crystal & case & theory & remark & adsorption energy before reaction (negative if bound) [eV] & reaction energy (from the separated reactants to the product) [eV] \\
\hline
Si(100)-(2×1):Cl with one Cl on each dimer atom & etch step (*Si)2(*SiCl)SiCl + Cl2(g) → (*Si)2SiCl2 + *SiCl2 (Cl2 breaking the Si-Si dimer bond), lateral cell area of 1.18 nm² & rev-vdW-DF2//r2SCAN+rVV10 & not checked against measurements & -0.16 & -1.43 \\